DFT results

r²SCAN run on Sn2Cs2Cl3Br3 in Pmm2 finished: longest Br bond length in the first coordination shell = 3.108 Å
PBEsol run on TlYBr4 in Cmmm, uniaxial strain ∥ [001]: +0.75% finished: longest Br bond length in the first coordination shell = 2.830 Å, average Poisson strain = -0.242 %
rev-vdW-DF2 run on SeBr in Aea2, at 6 GPa finished: longest Br bond length in the first coordination shell = 2.499 Å, volume strain εV = -18.52 %
r²SCAN run on SnKI2Br in Amm2, pressurized to 1.5 GPa finished: longest Br bond length in the first coordination shell = 3.348 Å, volume strain εV = -8.510 %
PBEsol run on Li5Cl4Br in Immm finished: longest Br bond length in the first coordination shell = 2.663 Å
PBE+D3(BJ) run on HgSrPBr in Pmm2, uniaxial strain ∥ [010]: -1% finished: longest Br bond length in the first coordination shell = 3.201 Å, average Poisson strain = -0.015 %
PBE+D3(BJ) run on NbSe2Br2 in C2/m, (001) plane strained biaxially by +1.2% finished: longest Br bond length in the first coordination shell = 2.773 Å, (001) out-of-plane strain = -0.650 %
PBEsol run on Ca6As2Cl3Br3 in Pmmm, (001) plane strained biaxially by -4.5% finished: longest Br bond length in the first coordination shell = 2.929 Å, (001) out-of-plane strain = 1.214 %
PBE+D3(BJ) run on Ru2Cl5Br in Amm2, (001) plane strained biaxially by +1.5% finished: longest Br bond length in the first coordination shell = 2.484 Å, (001) out-of-plane strain = -0.818 %
PBEsol run on Rb3Ge3Br2ClI6 in Cm, (001) plane strained biaxially by -1.5% finished: longest Br bond length in the first coordination shell = 2.555 Å, (001) out-of-plane strain = 1.765 %
PBE run on SnCs2Br3I3 in Fmm2, (100) plane strained biaxially by +2.4% finished: longest Br bond length in the first coordination shell = 2.684 Å, (100) out-of-plane strain = -2.661 %
PBE run on CsGeI2Br in Pmmm, uniaxial strain ∥ [100]: -2% finished: longest Br bond length in the first coordination shell = 2.767 Å, average Poisson strain = 0.360 %